Task: estimate the BEEF-vdW result for NbMoSeTe3 (space group P-6m2) (-2.25% uniaxial strain along [1-100]).
Answer: calculated E_g 0.00 eV

Q: What does HSE06 hybrid DFT give for Rb2GeBr2I2 (space group I4/mmm) (+1% biaxial strain in the (001) plane)?
A: The calculated E_g is 1.83 eV.